Simulation summary

## zinc-blende aluminum arsenide, P interstitial, charge state -1
PBEsol (partly with r2SCAN force constants) + T-matrix results
remark: not checked against measurements; the defect's scattering is probably a little low; a charged defect's resonance can depend on the cell's size; from a small supercell, whose images affect the defect strongly
lowest-lying phonon scattering resonance frequency, phase-shift derived, sharp or broad: 1.8 THz

## zinc-blende silicon carbide, Al atom occupying a C lattice site, q = +1, 2 unpaired spins
PBEsol (partly with r2SCAN force constants) + T-matrix results
remark: not checked against measurements; the defect's scattering is probably a little low; a charged defect's resonance can depend on the cell's size; leaves out scattering by the defect's spin or reorientation; rough, as its electronic state depends on the k-points; sensitive to a small gap between the defect's levels
lowest-lying phonon scattering resonance frequency, phase-shift derived, sharp or broad: 4.3 THz

## bixbyite indium oxide, Cu atom occupying an In lattice site, S$_{6}$ site of the In sublattice, net charge +2
PBEsol (partly with r2SCAN force constants) + T-matrix results
remark: not checked against measurements; the defect's scattering is probably a little low; a charged defect's resonance can depend on the cell's size; sensitive to a small gap between the defect's levels
lowest-lying phonon scattering resonance frequency, phase-shift derived, sharp or broad: 4.5 THz

## indium gallium zinc oxide (space group #160), As atom occupying a Ga lattice site, ordered model, q = +2
r2SCAN + T-matrix results
remark: not checked against measurements; the defect's scattering is probably a little low; a charged defect's resonance can depend on the cell's size; the real, disordered material conducts heat much less well
lowest-lying phonon scattering resonance frequency, phase-shift derived, sharp or broad: 5.0 THz

## rock-salt magnesium oxide, N atom occupying an O lattice site, charge state -1
HSE06 (partly with r2SCAN force constants) + T-matrix results
remark: not checked against measurements; the defect's scattering is probably a little low; a charged defect's resonance can depend on the cell's size
lowest-lying phonon scattering resonance frequency, phase-shift derived, sharp or broad: 9.7 THz

## carbon (space group #227), Fe interstitial, charge state +2
PBEsol (partly with r2SCAN force constants) + T-matrix results
remark: not checked against measurements; from a small supercell, whose images affect the defect strongly
lowest-lying phonon scattering resonance frequency, phase-shift derived, sharp or broad: 6.1 THz

## alpha-alumina, S atom occupying an O lattice site, net charge +4, off-centre S in the optimised geometry, akin to an interstitial with an adjacent vacancy
r2SCAN + T-matrix results
remark: not checked against measurements; the defect's scattering is probably a little low; a charged defect's resonance can depend on the cell's size
lowest-lying phonon scattering resonance frequency, phase-shift derived, sharp or broad: 3.8 THz

## c-boron nitride, O interstitial, charge state -2
r2SCAN + T-matrix results
remark: not checked against measurements; the defect's scattering is probably a little low; a charged defect's resonance can depend on the cell's size
lowest-lying phonon scattering resonance frequency, phase-shift derived, sharp or broad: 9.8 THz